Simulation summary

* InGaZnO4 (amorphous), In atom (bonded to 5 O at 2.06 to 2.17 Å), defect-free, quenched sample 4: LAK on r2SCAN geometries (remark: such values missed their lab check, which had only other elements; a learned potential made the glass) ¹¹⁵In NMR quadrupolar coupling parameter C_Q -125 MHz
* amorphous In-Ga-Zn-O (In:Ga:Zn = 4:2:3), In atom (bonded to 6 O; 2.98 Å from the defect) at interstitial H (charge -1; as H on metal; nearest metals Zn at 1.6 Å, In at 2.1 Å, In at 2.9 Å, In at 3.0 Å and In at 3.1 Å): HSE06 on r2SCAN geometries (remark: such values missed their lab check, which had only other elements; a learned potential made the glass; usually not the lowest form at this charge) ¹¹⁵In NMR quadrupolar coupling parameter C_Q 164 MHz